According to DD-r²SCAN, C on N's site next to Sc on Al's site in wurtzite AlN [P63mc] (in its lowest form at each charge) (remark: not checked against measurements) has a minimum principal component of the elastic dipole tensor for q = 0 (positive = expansive) of 7.4 eV, a middle principal value of the elastic dipole tensor Pij at q = 0 (positive = expands the crystal) of 18.2 eV and a highest principal component of the elastic dipole tensor, P_max (charge state 0, positive for expansion of the host) of 18.2 eV.